compound; space group; functional; result
ScHf4Zr3N8; R-3m, rhombohedral; r2SCAN; K0 264 GPa
TiO2; P3121, trigonal; r2SCAN with spin–orbit coupling; "magnitude of the valence-band spin splitting 0.00 meV; CB spin splitting 0.00 meV"
Na3Tl3SnO8; R-3m, rhombohedral; r2SCAN; ab-plane hole mass 1.9 m_0
Rb2Bi2USe6; C2/m, monoclinic; HSE06; computed bandgap 2.45 eV
Y3Sc3RuBi2; P-62m, hexagonal; r2SCAN+rVV10; "(ρλ)_max (worst transport axis) 35.9 ×10⁻¹⁶ Ω m²; current spin polarization 23 %"
LuFe4Ge2; Pnnm, orthorhombic; r2SCAN; "ωp 3.11 eV; root mean square (RMS) electron velocity on the Fermi surface 3.48 ×10⁵ m/s; resistivity–mean free path product (ρλ) 20.1 ×10⁻¹⁶ Ω m²; ħω_p,min 2.62 eV; maximum plasma frequency 3.46 eV; resistivity scaling figure of merit ρλ for the best axis 18.6 ×10⁻¹⁶ Ω m²"
Mg2Pt2Ga3; C2/m, monoclinic; r2SCAN; elastic constant C46 -0.8 GPa
BaNiGe; C2/m, monoclinic; r2SCAN; formation energy from the elements -0.55 eV/atom
ordered Mg2In0.5Ga0.5; C2/m, monoclinic; r2SCAN; "elastic constant C44 16.6 GPa; elastic constant C55 20.7 GPa; elastic constant C66 16.6 GPa; elastic constant C15 -2.0 GPa; elastic constant C25 0.3 GPa; elastic constant C35 -2.1 GPa"
La5Al4Br4; I4/mcm, tetragonal; r2SCAN+rVV10; "absorption cross section per particle volume (C_abs/V) for a small sphere immersed in water, 400 to 700 nm 23 μm²/μm³; absorption cross section per particle volume (C_abs/V) for a small sphere immersed in water, 700 to 1350 nm 7.3 μm²/μm³"
RuGe2; C2/m, monoclinic; r2SCAN; "mean Bader basin volume V_Bader of Ru 17.6 Å3; mean Bader basin volume V_Bader of Ge 15.3 Å3"
LaScZn2Al2; P-3m1, trigonal; r2SCAN; formation energy from the elements -0.50 eV/atom